Calculated properties

rSCAN predicts that a neutral missing silicon atom (site 3 of 3) in Ge3Si3N8 [Pm, No. 6] (cell size N_atoms = 28) (remark: doubtful: the cell, or its vacuum, may be too small for this result) has a theoretical widest DOS gap near the Fermi level EF of 3.390 eV.